{"compound": "WPtRu", "space_group": "P4/nmm", "method": "PBEsol+DMFT", "computed band gap E_g [eV]": 0.00}